Calculated properties

Crystal	Symmetry	System	Method	Remark	Three-axis average of the transverse orbital MR at a field-mean free path product of 100 T nm [%]	Three-axis average of the transverse orbital MR at a field-mean free path product of 1000 T nm [%]	Orbital LMR at B × MFP = 100 T nm (mean of three axes) [%]	Orbital LMR at B × MFP = 1000 T nm (mean of three axes) [%]
LaCoSi3	I4mm	r2SCAN structure	r²SCAN+SOC + Boltzmann transport with a constant mean free path	not checked against measurements	0.76	31	0.35	12
beta-magnesium silver antimonide	-	r2SCAN structure	PBEsol + Boltzmann transport with a constant mean free path	not checked against measurements	1.5	61	0.31	6.1
Y6Pt13Ga4	Im-3m	r2SCAN structure	r²SCAN+SOC + Boltzmann transport with a constant mean free path	not checked against measurements	2.0	59	0.86	23
BaAlGe	P-6m2	r2SCAN structure	LAK + Boltzmann transport with a constant mean free path	not checked against measurements; the lattice has imaginary phonons at 295 K in one or more functionals	0.50	28	0.23	11